H⁻ formation from gaseous SiHI2 by electron-induced ion-pair dissociation, leaving SiI2⁺ by ωB97M-V//ωB97X-D3(BJ) (remark: not checked against measurements) → thermochemical threshold energy at 0 K 10.00 eV
gas-phase dissociative ionization e⁻ + SnH2Et → SnH2 + C2H5⁺ + 2 e⁻ by PBE0-D3(BJ)//ωB97X-D3(BJ) (remark: not checked against measurements) → thermochemical threshold energy at 0 K 9.73 eV
gas-phase dissociative ionization e⁻ + S(OH)(OEt) → S(OH)⁺ + OEt + 2 e⁻ by r²SCAN-D4//ωB97X-D3(BJ) (remark: not checked against measurements; a structure keeps a stray imaginary mode) → thermochemical threshold energy at 0 K 11.84 eV
the gas-phase dissociative ionization e⁻ + NbF5(NH3) → NbF4(NH3) + F⁺ + 2 e⁻ by ωB97M-V//ωB97X-D3(BJ) (remark: not checked against measurements) → thermochemical threshold energy at 0 K 22.81 eV
the gas-phase dissociative electron attachment e⁻ + SiF3(OAc) → SiF2(OAc)⁻ + F by B2GP-PLYP-D3(BJ)//ωB97X-D3(BJ) (remark: not checked against measurements) → thermochemical threshold energy at 0 K 4.52 eV
dissociative electron attachment to gas-phase TaCl(NH2) yielding Ta(NH2)⁻ + Cl by ωB97M-V//ωB97X-D3(BJ) (remark: not checked against measurements; a ground state's spin is unsure; spin-contaminated) → thermochemical threshold energy at 0 K 4.86 eV
the gas-phase ion-pair formation e⁻ + TeF3 → TeF2⁺ + F⁻ + e⁻ by r²SCAN-D4//ωB97X-D3(BJ) (remark: not checked against measurements) → thermochemical threshold energy at 0 K 9.32 eV
dissociative electron attachment to gas-phase AsH2 yielding AsH⁻ + H by B2GP-PLYP-D3(BJ)//ωB97X-D3(BJ) (remark: not checked against measurements) → thermochemical threshold energy at 0 K 1.88 eV
gas-phase dissociative ionization e⁻ + Ti(NEtMe) → Ti⁺ + NEtMe + 2 e⁻ by PBE0-D3(BJ)//ωB97X-D3(BJ) (remark: not checked against measurements; a ground state's spin is unsure) → thermochemical threshold energy at 0 K 9.49 eV
dissociative (e,2e) ionization of gas-phase SnH3(SH) to SH⁺ and neutral SnH3 by r²SCAN-D4//ωB97X-D3(BJ) (remark: not checked against measurements) → thermochemical threshold energy at 0 K 13.37 eV
gas-phase dissociative electron attachment e⁻ + MoCpCl → MoCp + Cl⁻ by ωB97M-V//ωB97X-D3(BJ) (remark: not checked against measurements) → thermochemical threshold energy at 0 K 1.72 eV
gas-phase dissociative electron attachment e⁻ + SnH3(OiPr) → SnH2(OiPr)⁻ + H by B2GP-PLYP-D3(BJ)//ωB97X-D3(BJ) (remark: not checked against measurements) → thermochemical threshold energy at 0 K 0.87 eV
gas-phase dissociative ionization e⁻ + GeCl4(PMe3) → GeCl4 + PMe3⁺ + 2 e⁻ by r²SCAN-D4//ωB97X-D3(BJ) (remark: not checked against measurements) → thermochemical threshold energy at 0 K 8.00 eV
dissociative (e,2e) ionization of gas-phase Co(CO)(NO)(OH2) to CO⁺ and neutral Co(NO)(OH2) by B2GP-PLYP-D3(BJ)//ωB97X-D3(BJ) (remark: not checked against measurements) → thermochemical threshold energy at 0 K 15.43 eV
gas-phase dissociative ionization e⁻ + GaBr3(NHMe2) → GaBr3⁺ + HNMe2 + 2 e⁻ by ωB97M-V//ωB97X-D3(BJ) (remark: not checked against measurements) → thermochemical threshold energy at 0 K 11.92 eV
gas-phase dissociative ionization e⁻ + PMe3 → PMe2⁺ + CH3 + 2 e⁻ by PBE0-D3(BJ)//ωB97X-D3(BJ) (remark: not checked against measurements) → thermochemical threshold energy at 0 K 11.00 eV
the gas-phase ion-pair formation e⁻ + FeOF → FeF⁺ + O⁻ + e⁻ by ωB97M-V//ωB97X-D3(BJ) (remark: not checked against measurements; unsure, as CCSD(T) disagrees; a ground state's spin is unsure) → thermochemical threshold energy at 0 K 10.84 eV
gas-phase dissociative electron attachment e⁻ + GaMe2(SH) → GaMe2⁻ + SH by ωB97M-V//ωB97X-D3(BJ) (remark: not checked against measurements) → thermochemical threshold energy at 0 K 2.83 eV
dissociative electron attachment to gas-phase AsH(SiH3) yielding As(SiH3)⁻ + H by CCSD(T)//ωB97X-D3(BJ) (remark: not checked against measurements) → thermochemical threshold energy at 0 K 1.32 eV
gas-phase dissociative electron attachment e⁻ + SiEt(OMe) → SiEt + OCH3⁻ by r²SCAN-D4//ωB97X-D3(BJ) (remark: not checked against measurements) → thermochemical threshold energy at 0 K 3.05 eV
F⁻ formation from gaseous NbF5(PH3) by electron-induced ion-pair dissociation, leaving NbF4(PH3)⁺ by r²SCAN-D4//ωB97X-D3(BJ) (remark: not checked against measurements) → thermochemical threshold energy at 0 K 9.35 eV
the gas-phase dissociative ionization e⁻ + Hf(OtBu)2 → Hf(OtBu) + OtBu⁺ (rearranged) + 2 e⁻ by ωB97M-V//ωB97X-D3(BJ) (remark: not checked against measurements) → thermochemical threshold energy at 0 K 11.12 eV
AlCl(OH)⁺ + OH + 2e⁻ channel in electron ionization of gas-phase AlCl(OH)2 by ωB97M-V//ωB97X-D3(BJ) (remark: not checked against measurements) → thermochemical threshold energy at 0 K 12.96 eV
gas-phase dissociative ionization e⁻ + Co(CO)(NO)(NCMe) → Co(CO)(NO)⁺ + MeCN + 2 e⁻, NCMe: acetonitrile by PBE0-D3(BJ)//ωB97X-D3(BJ) (remark: not checked against measurements) → thermochemical threshold energy at 0 K 8.59 eV
the gas-phase dissociative ionization e⁻ + HfCl3(OtBu) → HfCl3 + OtBu⁺ (rearranged) + 2 e⁻ by B2GP-PLYP-D3(BJ)//ωB97X-D3(BJ) (remark: not checked against measurements) → thermochemical threshold energy at 0 K 11.51 eV
gas-phase electron-impact dissociative ionization e + CF3CH2OH → CF2CH2OH⁺ + F + 2e, parent molecule: 2,2,2-trifluoroethanol by r²SCAN-D4//ωB97X-D3(BJ) → thermochemical threshold energy at 0 K 13.16 eV
gas-phase dissociative electron attachment e⁻ + La(OMe)2 → La(OMe)⁻ + OCH3 by CCSD(T)//ωB97X-D3(BJ) (remark: not checked against measurements) → thermochemical threshold energy at 0 K 4.14 eV
electron-attachment-induced cleavage of vapor-phase AuCl(NH3) into neutral Au(NH3) and the atomic chlorine anion by r²SCAN-D4//ωB97X-D3(BJ) (remark: not checked against measurements) → thermochemical threshold energy at 0 K 0.84 eV
dissociative (e,2e) ionization of gas-phase C2H5I to CH3⁺ and neutral CH2I, parent molecule: iodoethane by r²SCAN-D4//ωB97X-D3(BJ) → thermochemical threshold energy at 0 K 13.59 eV
dissociative electron attachment to gas-phase VBr4 yielding VBr3⁻ + Br by ωB97M-V//ωB97X-D3(BJ) (remark: not checked against measurements; unsure, as CCSD(T) disagrees) → thermochemical threshold energy at 0 K -1.23 eV
dissociative electron attachment to gas-phase IrCl2Br yielding IrClBr⁻ + Cl by r²SCAN-D4//ωB97X-D3(BJ) (remark: not checked against measurements) → thermochemical threshold energy at 0 K -0.14 eV
dissociative electron attachment to gas-phase SF4Cl yielding SF3Cl⁻ + F by CCSD(T)//ωB97X-D3(BJ) (remark: not checked against measurements) → thermochemical threshold energy at 0 K -0.41 eV